Calculated properties

Calculations on hexagonal wurtzite Al0.75Sc0.25N with 4.17% anion-site P doping (relaxed lattice parameters and positions (zero stress), one Al36Sc12P2N46 SQS, no configurational averaging) with r2SCAN+rVV10 yield a v_L along c at constant D of 9.49 km s⁻¹.